RPBE predicts that the (021) surface plane of Cu$_3$InBi$_2$ intermetallic (No. 63) (remark: relaxed again to a volume 9% larger than its try's) has an E$_{ads}$(H) from RPBE of 0.23 eV, an E$_{ads}$(S) from RPBE of -0.63 eV and a ΔE_H* − ΔE_S* (RPBE) of 0.86 eV.
RPBE predicts that the (001) surface plane of TiTaSe (titanium tantalum selenide) (No. 129) has an E$_{ads}$(H) from RPBE of 0.99 eV.